compound & symmetry & method & minimum first-shell coordination distance d$_{min}$ of I [Å] & maximum first-shell I–neighbour separation r$_{max}$ [Å] \\
\hline
LiFeBr$_2$I$_2$ & C2, #5 & HSE06 hybrid DFT & 2.551 & 2.814 \\
RbCdInI$_4$Br$_2$ & C2, #5 & HSE06 hybrid DFT & 2.914 & 3.003 \\